| crystal | space group | functional | computed min. direct gap (G0W0, incl. SOC) [eV] | computed offset of the smallest direct gap above the band gap in G0W0 with SOC [eV] |
|---|---|---|---|---|
| ilmenite CdSnO3 | R-3 | G₀W₀@r2SCAN (with r2SCAN's spin-orbit coupling added) | 3.19 | 0.11 |
| 2H-NbLiS$_{2}$ | - | G₀W₀@r2SCAN (with r2SCAN's spin-orbit coupling added) | 1.94 | 0.79 |
| NaBeP | P4/nmm | G₀W₀@r2SCAN | 2.80 | 0.06 |
| Be$_{2}$ZnI$_{4}$Br$_{2}$ | P-4n2 | G₀W₀@r2SCAN (with r2SCAN's spin-orbit coupling added) | 5.22 | 0.00 |
| K$_{2}$GeTe$_{3}$ | P-1 | G₀W₀@r2SCAN (with r2SCAN's spin-orbit coupling added) | 2.10 | 0.27 |
| K2NbSbO6 | I4/mmm | G₀W₀@r2SCAN (with r2SCAN's spin-orbit coupling added) | 4.13 | 0.05 |
| KSb$_{3}$O$_{4}$I$_{2}$ | P1 | G₀W₀@r2SCAN (with r2SCAN's spin-orbit coupling added) | 3.49 | 0.11 |
| SnHgNa$_{2}$S$_{4}$ | I-4 | G₀W₀@r2SCAN (with r2SCAN's spin-orbit coupling added) | 3.03 | 0.00 |